monoclinic Zr3Ba2O8 (space group C2/m), neutral Li in an interstitial position, 26-atom supercell, referenced to the pure elements by hybrid DFT (HSE06) (remark: doubtful: it includes the strain energy of another functional's geometry) → energy of formation 1.43 eV
cubic Ag5La (space group F-43m), neutral B in an interstitial position, lanthanum-rich, 24 atoms/cell by DFT (r2SCAN) → energy of formation 2.05 eV
monoclinic GaAuSe2 (space group Cc), neutral Au vacancy, 32-atom supercell, referenced to the pure elements by DFT (r2SCAN) (remark: doubtful: it includes the strain energy of another functional's geometry) → energy of formation 0.67 eV
monoclinic ordered Ge0.75Si0.25 (space group Cm), neutral Ge vacancy (site 2 of 12), silicon-rich, 64 atoms/cell by PET-OMat-S (machine-learned potential) → energy of formation 2.36 eV
cubic InOsBa2O6 (space group Fm-3m), neutral O vacancy, 40-atom supercell, referenced to the pure elements by GAM (remark: not the ground state; doubtful: it includes the strain energy of another functional's geometry) → energy of formation 3.66 eV
cubic Al7Ta (space group Fm-3m), neutral Al vacancy (next to 12 Al), aluminum-rich, 64 atoms/cell by DFT (r2SCAN) (remark: doubtful) → energy of formation -0.22 eV
tetragonal Ag2MgBa3 (space group P4/mmm), neutral Ag-on-Mg antisite defect, 24-atom supercell, referenced to the pure elements by DFT (r2SCAN) (remark: doubtful) → energy of formation -0.12 eV
tetragonal Cu2AgNi (space group I4/mmm), neutral H in an interstitial position, 32-atom supercell, referenced to the pure elements by r2SCAN+rVV10 → energy of formation 0.19 eV
triclinic V3S5 (space group P1), neutral S vacancy (site 6 of 10), vanadium-rich, 32 atoms/cell by PET-OMat-S (machine-learned potential) → energy of formation 0.79 eV
tetragonal GaAuPt6 (space group P4/mmm), neutral Pt vacancy (next to 4 Au and 8 Pt), 32-atom supercell, referenced to the pure elements by r2SCAN+SOC → energy of formation 1.03 eV
Ca3Pt3Cu (space group Cmcm), neutral Cu vacancy, 42-atom cell, from the pure elements by hybrid DFT (HSE06) (remark: doubtful: it includes the strain energy of another functional's geometry) → energy of formation 0.98 eV
monoclinic Y8C4Bi (space group C2/m), neutral Y vacancy (site 4 of 4), 26-atom supercell, referenced to the pure elements by DFT (PBEsol) → energy of formation 3.24 eV
Sr3Ti2SnO9 (space group P-3m1), neutral Sn-on-Ti antisite, 30-atom cell, from the pure elements by PET-OMat-S (machine-learned potential) → energy of formation 4.95 eV
tetragonal AlNi9Ge2 (space group P4/mmm), neutral Al-on-Ge antisite defect, 48-atom supercell, referenced to the pure elements by SOGGA (remark: doubtful: it includes the strain energy of another functional's geometry) → energy of formation -0.16 eV
Al4As3Sb (space group I212121), neutral Sb vacancy, 32-atom cell, from the pure elements by r2SCAN+D4 → energy of formation 3.74 eV
Sr5Ga2Sb (space group Fmmm), neutral Sb-on-Ga antisite, 32-atom cell, from the pure elements by DFT (r2SCAN) → energy of formation -2.06 eV
trigonal AuLaAs (space group P3m1), neutral La vacancy, 27-atom supercell, referenced to the pure elements by hybrid DFT (HSE06) (remark: doubtful: it includes the strain energy of another functional's geometry) → energy of formation 3.16 eV
tetragonal AuNiSr2N (space group P4/mmm), neutral N vacancy, 30-atom supercell, referenced to the pure elements by PET-OMat-S (machine-learned potential) → energy of formation 2.63 eV
tetragonal ZnPd6Ta (space group P4/mmm), neutral Zn vacancy, 32-atom supercell, referenced to the pure elements by PET-OMat-S (machine-learned potential) → energy of formation 2.43 eV
monoclinic NbTi4ZrN6 (space group P2/m), neutral Ti vacancy (site 1 of 2), 24-atom supercell, referenced to the pure elements by DFT (r2SCAN) (remark: doubtful) → energy of formation 2.50 eV
orthorhombic Ga2Sc5Si (space group Fmmm), neutral Sc-on-Ga antisite defect, 32-atom supercell, referenced to the pure elements by DFT (r2SCAN) → energy of formation 3.19 eV
trigonal Sn3Zn6Sr2 (space group P31m), neutral Sn vacancy, 33-atom supercell, referenced to the pure elements by rMS-RPBEl (remark: doubtful: it includes the strain energy of another functional's geometry) → energy of formation 0.81 eV
monoclinic ordered Cd0.25Zn0.75S0.5Te0.5 (space group Pm), neutral native Cd interstitial, 32-atom supercell, referenced to the pure elements by AM05 (remark: doubtful: it includes the strain energy of another functional's geometry) → energy of formation 2.16 eV
tetragonal AlPt2TiSr (space group I-4m2), neutral Sr vacancy, 25-atom supercell, referenced to the pure elements by DFT-LDA (remark: doubtful: it includes the strain energy of another functional's geometry) → energy of formation 3.74 eV
tetragonal AlGa5Y (space group P4/mmm), neutral native Ga interstitial, 28-atom supercell, referenced to the pure elements by MS-PBEl (remark: doubtful: it includes the strain energy of another functional's geometry) → energy of formation -0.36 eV
BaPt2P2 (space group I4/mmm), neutral P interstitial, 25-atom cell, from the pure elements by DFT (PBEsol) → energy of formation 1.59 eV
monoclinic ordered GaP0.25As0.5Sb0.25 (space group Pm), neutral Ga vacancy (next to 3 As and 1 Sb), 32-atom supercell, referenced to the pure elements by optPBE-vdW (remark: doubtful: it includes the strain energy of another functional's geometry) → energy of formation 1.49 eV
rhombohedral Ag3Na2KP2 (space group R-3m), neutral Na-on-K antisite defect, 32-atom supercell, referenced to the pure elements by hybrid DFT (HSE06) (remark: doubtful: it includes the strain energy of another functional's geometry) → energy of formation 0.42 eV
tetragonal Ga4AuPt3Ba2 (space group P-4m2), neutral native Au interstitial, 30-atom supercell, referenced to the pure elements by rMS-RPBEl (remark: doubtful: it includes the strain energy of another functional's geometry) → energy of formation 0.88 eV
cubic Co4FeTa (space group F-43m), neutral Fe-on-Co antisite defect, 24-atom supercell, referenced to the pure elements by DFT (PBEsol) → energy of formation -0.07 eV
monoclinic PdZr2Ge2 (space group C2/m), neutral Ge vacancy (next to 1 Ge, 3 Pd and 5 Zr), 30-atom supercell, referenced to the pure elements by DFT (r2SCAN) → energy of formation 1.84 eV
triclinic Zn4Ag4Au5 (space group P-1), neutral native Au interstitial, 26-atom supercell, referenced to the pure elements by DFT (PBEsol) (remark: doubtful: the cell, or its vacuum, may be too small for this result) → energy of formation 1.11 eV